When the (1 0 0) surface plane of chromium arsenate (Imma, orthorhombic) (outermost layer O (out of 3 O), subsurface CrAsO2 and, on the other side, outermost layer 2 O (out of 3 O), subsurface 2 O, Cr2As2, 2 O, 3 O and CrAsO2) is calculated with r2SCAN+U, the averaged surface energy E_surf is 1.09 J/m^2, the filled surface-state level above E_v is 0.82 eV, the unoccupied surface-state depth (E_c − E_ss) is 0.52 eV and the half the trace of the mean surface stress tensor (tensile positive) is 0.3 N/m. When the (111) surface of B2 RuGa (Pm-3m) (ending in Ga over Ru and, on the other side, ending in Ru over Ga) is calculated with DFT-r2SCAN, the averaged surface energy E_surf is 2.47 J/m^2 and the half the trace of the mean surface stress tensor (tensile positive) is 1.8 N/m. We ran DFT-r2SCAN on the (01-15) surface plane of BaNi4O8 (R-3m, rhombohedral) (outermost layer a half layer of O, subsurface 2 Ni and, on the other side, outermost layer a half layer of O, subsurface 2 O and BaNi2) and found that its averaged surface energy E_surf is 0.95 J/m^2 and its half the trace of the mean surface stress tensor (tensile positive) is 0.6 N/m. When the (3 0 1) surface plane of Ca8Sb5Te (I-4, tetragonal) (outermost layer CaSb2, subsurface 2 Ca and, on the other side, outermost layer Ca, subsurface Sb) is calculated with r2SCAN+rVV10, the averaged surface energy E_surf is 0.77 J/m^2 and the half the trace of the mean surface stress tensor (tensile positive) is 0.5 N/m. We ran DFT-r2SCAN on the (110) surface of BaMg2Ti2O7 (Imm2) (ending in half a plane of O over Ba and, on the other side, ending in half a plane of O over MgO) and found that its averaged surface energy E_surf is 1.05 J/m^2 and its half the trace of the mean surface stress tensor (tensile positive) is 2.2 N/m. We ran DFT-r2SCAN on the (110) surface of Rh8Zn5B4 (Cmmm) (ending in Zn over B and, on the other side, ending in Rh over Zn) and found that its averaged surface energy E_surf is 1.87 J/m^2 and its half the trace of the mean surface stress tensor (tensile positive) is 1.2 N/m. When the (3 1 1) surface plane of yttrium platinum antimonide (F-43m, cubic) (outermost layer a half layer of Y, subsurface Pt and, on the other side, outermost layer a half layer of Y, subsurface Sb) is calculated with DFT-r2SCAN, the averaged surface energy E_surf is 1.40 J/m^2, the unoccupied surface-state depth (E_c − E_ss) is 0.41 eV and the half the trace of the mean surface stress tensor (tensile positive) is 0.3 N/m. We ran DFT-r2SCAN on the (0 0 1) surface plane of MgNbPd6 (P4/mmm, tetragonal) (outermost layer 2 Pd, subsurface NbPd and, on the other side, outermost layer MgPd, subsurface 2 Pd) and found that its averaged surface energy E_surf is 1.52 J/m^2 and its half the trace of the mean surface stress tensor (tensile positive) is 1.0 N/m. We ran DFT-r2SCAN on the (1 1 1) surface plane of Y3GaS6 (Cmc21, orthorhombic) (outermost layer Y, subsurface S and, on the other side, outermost layer GaS, subsurface S) and found that its averaged surface energy E_surf is 0.72 J/m^2, its unoccupied surface-state depth (E_c − E_ss) is 0.52 eV and its half the trace of the mean surface stress tensor (tensile positive) is 0.4 N/m. When the (110) surface of ScAl7N8 (Cm) (ending in ScAl over 2 N and, on the other side, ending in 2 Al over 2 N and 2 N) is calculated with DFT-r2SCAN, the averaged surface energy E_surf is 2.98 J/m^2 and the half the trace of the mean surface stress tensor (tensile positive) is 0.6 N/m. When the (0001) surface plane of Ti2InN MAX phase (outermost layer Ti, subsurface N and, on the other side, outermost layer In, subsurface Ti) is calculated with DFT-r2SCAN, the averaged surface energy E_surf is 1.92 J/m^2 and the half the trace of the mean surface stress tensor (tensile positive) is 2.2 N/m. When the (10-12) surface plane of Ca2PdAuAs2 (P-6m2, hexagonal) (outermost layer PdAs, subsurface Ca and, on the other side, outermost layer AuAs, subsurface Ca) is calculated with DFT-r2SCAN, the averaged surface energy E_surf is 0.81 J/m^2 and the half the trace of the mean surface stress tensor (tensile positive) is 0.5 N/m.